DFT results

ZnCa5O6 (Amm2, #38) by HSE06 → calculated band gap 3.5 eV
IrRu3 (Imm2, #44), -1.6% biaxial strain in the (100) plane by PBEsol → electronic density of states near the Fermi level (within about 0.2 eV) 0.756 states/eV per atom, Fermi velocity averaged over the Fermi surface 6.268 10⁵ m/s, strain energy 17.05 meV/atom, average in-plane stress (tensile positive) -12.78 GPa
Cd6SSe5 (Cm, #8) by revTPSS (remark: doubtful: it includes the strain energy of another functional's geometry) → E_f -0.5 eV/atom
HfGeSi4O12 (C2, #5), at 9 GPa by PBEsol (remark: doubtful) → length of lattice vector a 7.896 Å, distance from O to its farthest first-shell neighbor 1.756 Å
ordered MoGe0.5Sn0.5 (P3m1, #156) by PBE → V/N 21 Å^3/atom
NiCoFe2 (Pmmm, #47), -0.5% uniaxial strain along [010] by LDA → net magnetic moment μ 1.2 μ_B/atom
ordered W0.75Mo0.25Se2 (Imm2, #44), +1% biaxial strain in the (001) plane by PBE+D3(BJ) (remark: doubtful) → average electron effective mass 0.50 m0
CoIn (Pm-3m, #221) by PBEsol → E_f 0.1 eV/atom
ordered InSe0.75S0.25 (P-6m2, #187) by PET-OMAD-S+D3(BJ) (machine-learned potential) → maximum zone-centre phonon frequency ω_max of the modelled cell 276.6 1/cm, energy per atom referenced to the P3m1 atomic arrangement 0.014 meV/atom
WNbS4 (P-6m2, #187) by LDA (remark: doubtful: it includes the strain energy of another functional's geometry) → E_f -1.1 eV/atom
GaCuPt (F-43m, #216), on the lattice of PtCuNi by MACE-MPA-0 (machine-learned potential) (remark: without LO-TO splitting) → top zone-centre optical mode 245 1/cm
bcc Fe (Im-3m), +2.4% uniaxial strain along [001] by PBEsol → density 8.516 g cm⁻³, average nearest-neighbor distance ⟨d_NN⟩ 2.419 Å, shortest bond length from Fe to its first coordination sphere 2.419 Å, distance from Fe to its farthest first-shell neighbor 2.419 Å, mean strain normal to the load axis -0.806 %; vs lab value: unstrained Fe (α, bcc, Im-3m): density 7.87 g/cm³ (298 K)
ordered Rb0.5K3.5CoO3 (C2/m, #12) by PBE+U → E_f -1.4 eV/atom
Ni5CuSn6 (P-3m1) by SevenNet-l3i5 (machine-learned potential) → V/N 18 Å^3/atom
Ti3C2Ge MAX phase, -0.75% biaxial strain in the (0001) plane by MACE-MPA-0 (machine-learned potential) (remark: without LO-TO splitting) → top zone-centre optical mode 683 1/cm; vs lab value: unstrained Ti3C2Ge (P63/mmc): highest zone-centre phonon 664 cm⁻¹ (highest Raman-active mode, A1g, Raman spectroscopy)
ordered PbZr0.5Ti0.5O3 (Pmm2, #25), +0.5% biaxial strain in the (010) plane by LDA+U → V/N 13 Å^3/atom